DFT results

- gaseous Zn(tBu)2, name: bis(tert-butyl)zinc: ωB97M-V without VV10//ωB97X-D3(BJ) (remark: not checked against measurements) α_iso (static, electronic) 19.5 Å3
- gaseous In(C5Me5), name: (pentamethylcyclopentadienyl)indium: ωB97M-V without VV10//ωB97X-D3(BJ) (remark: not checked against measurements) α_iso (static, electronic) 23.9 Å3
- gaseous Nb(OMe), name: methoxoniobium: ωB97M-V without VV10//ωB97X-D3(BJ) (remark: not checked against measurements) α_iso (static, electronic) 15.7 Å3
- gaseous SeCl3, name: selenium trichloride: ωB97M-V without VV10//ωB97X-D3(BJ) (remark: not checked against measurements) α_iso (static, electronic) 12.6 Å3
- gaseous Y(OH), name: hydroxoyttrium: ωB97M-V without VV10//ωB97X-D3(BJ) (remark: not checked against measurements) α_iso (static, electronic) 19.7 Å3
- gaseous PtI4, name: platinum tetraiodide: ωB97M-V without VV10//ωB97X-D3(BJ) (remark: not checked against measurements) α_iso (static, electronic) 34.6 Å3
- gaseous NiHCl, name: chlorohydridonickel: ωB97M-V without VV10//ωB97X-D3(BJ) (remark: not checked against measurements) α_iso (static, electronic) 6.72 Å3
- gaseous VOBr, name: bromooxovanadium: ωB97M-V without VV10//ωB97X-D3(BJ) (remark: not checked against measurements) α_iso (static, electronic) 8.10 Å3
- gaseous ZnEt(NMe2), name: (dimethylamido)(ethyl)zinc: ωB97M-V without VV10//ωB97X-D3(BJ) (remark: not checked against measurements) α_iso (static, electronic) 13.1 Å3
- gaseous TaBr5, name: tantalum pentabromide: ωB97M-V without VV10//ωB97X-D3(BJ) (remark: not checked against measurements) α_iso (static, electronic) 23.2 Å3
- gaseous GaCpCl2, name: dichloro(cyclopentadienyl)gallium: ωB97M-V without VV10//ωB97X-D3(BJ) (remark: not checked against measurements) α_iso (static, electronic) 16.4 Å3
- gaseous Fe(C2H4)(CO)3, name: tricarbonyl(ethylene)iron: ωB97M-V without VV10//ωB97X-D3(BJ) (remark: not checked against measurements; a ground state's spin is unsure) α_iso (static, electronic) 16.0 Å3
- gaseous Ga(C5Me5)Me, name: methyl(pentamethylcyclopentadienyl)gallium: ωB97M-V without VV10//ωB97X-D3(BJ) (remark: not checked against measurements) α_iso (static, electronic) 25.2 Å3
- gaseous GeMeBr2, name: dibromo(methyl)germanium: ωB97M-V without VV10//ωB97X-D3(BJ) (remark: not checked against measurements) α_iso (static, electronic) 13.7 Å3
- gaseous H2SO4, name: sulfuric acid: ωB97M-V without VV10//ωB97X-D3(BJ) (remark: not checked against measurements) α_iso (static, electronic) 5.28 Å3
- gaseous Hf(iPr)(OMe)3, name: isopropyltrimethoxohafnium: ωB97M-V without VV10//ωB97X-D3(BJ) (remark: not checked against measurements) α_iso (static, electronic) 19.9 Å3